[a learned potential, quasi-harmonic to first order, on a structure that the potential relaxed and DFT didn't] Co3RuAs12 (space group R-3, #148): coefficient of linear thermal expansion parallel to c at 300 K (machine learning force field) = 7.5 ×10⁻⁶ K⁻¹
[PET-OMAD, quasi-harmonic to first order, on a structure that the potential relaxed and DFT didn't] Pd3HgH (space group Pm-3m): coefficient of linear thermal expansion parallel to c at 300 K (machine learning force field) = 15.5 ×10⁻⁶ K⁻¹
[a learned potential, quasi-harmonic to first order, on a structure that the potential relaxed and DFT didn't] Y3Au3Sb4 (space group I-43d, #220): coefficient of linear thermal expansion parallel to c at 300 K (machine learning force field) = 11.3 ×10⁻⁶ K⁻¹